Simulation summary

Formula, Space group, System, Functional, Remark, Result
amorphous Ga-Zn oxide (Ga:Zn = 1:2), -, "Zn atom (bonded to 5 O; 2.42 Å from the defect) at an O vacancy holding one H (charge -1; as H on metal; the missing O was bonded to 1 Ga and 3 Zn; nearest metals Zn at 1.7 Å, Ga at 1.9 Å, Zn at 1.9 Å, Zn at 2.0 Å and Zn at 3.5 Å)", HSE06 on r2SCAN geometries, "such values missed their lab check; a learned potential made the glass; it may ionize in a larger cell; metals trap two of the electrons, and in HSE06 such forms are almost never as stable as charge +1", quadrupole coupling C_Q of ⁶⁷Zn 15.4 MHz
"HNMe2 adsorbed on AlN(0001), with three F for every four top Al atoms", -, "coverage 1.00 per nm², intact", HSE06-D3//r2SCAN+rVV10, not checked against measurements; the slab has an unscreened polarization field; a bond of the surface opens, adsorption energy (negative if bound) -2.69 eV
surface reaction SiClF3(a) → SiClF2(a) + F(a) on the Si termination of HfSi(210) (unit cell axes b < c < a), -, -, rev-vdW-DF2, this method missed its lab check; DFT didn't follow the whole path, activation barrier from the adsorbed reactant 0.26 eV; energy of the transition state relative to the gas-phase reactant -0.18 eV
hafnon (HfSiO4), -, "nickel atom occupying a hafnium lattice site (Ni_Hf), net spin 3 μB at charge +1 and 2 μB at charge 0", DD-r2SCAN, such values missed their lab check, emission width at 0 K (electron capture at charge +1) 0.57 eV
bare MgO(100) surface, -, "ordered monolayer of the phosphonic acid C4H11O3P (R-PO(OH)2 → RPO3H* + H*, R = butyl, H* on a surface anion), 3.25 molecules per nm², 2 per cell", r2SCAN+rVV10 on rev-vdW-DF2 geometries, this kind of calculation missed its lab check; such changes were mostly too negative, "change in work function on coating (the step in the vacuum level, with no band bending) 1.09 eV"
interstitial H in a non-crystalline In-Ga-Sn mixed oxide (In:Ga:Sn = 1:1:1 by moles of metal), -, mean over sites, HSE06 (relaxed in HSE06) + transition-state theory with r2SCAN prefactors, a learned potential made the glass; not checked against measurements, "log10 of the lowest-barrier hop's rate per second (charge +1, the proton moves to another O, at 100 °C) 3.1; log10 of the lowest-barrier hop's rate per second (charge +1, the proton moves to another O, at 250 °C) 5.9; log10 of the lowest-barrier hop's rate per second (charge +1, the proton moves to another O, at 400 °C) 7.5"
Ru(0001) with hcp-site O at one-quarter-monolayer coverage in a (2×2) arrangement, -, "band of the Hf-N stretch of N bonded to two C, Hf and Ru (mixed with the skeletal bend at N bonded to two C, Hf and Ru; one mode per cell) at the reacting site after the step Hf(NMe2)4 → Hf(NMe2)3* + NMe2*, 1.0 nm² cell", rev-vdW-DF2, not checked against measurements; the product may have lower forms, "infrared intensity (per cell, field normal to the surface) 2.0 km/mol"
monoclinic ZrO2, P21/c, "Li on Zr's site, charge -2, spin 1/2, about C1 symmetry, nucleus: Zr with 7 O at 2.03 to 2.25 Å, 2.17 Å from the atom with the most spin", HSE06, this charge is never the stable one, net spin on the atom (in its Voronoi cell) -0.013 electrons; net s spin on the atom (in its PAW sphere) -0.003 electrons; net p spin on the atom (in its PAW sphere) -0.001 electrons; net d spin on the atom (in its PAW sphere) -0.011 electrons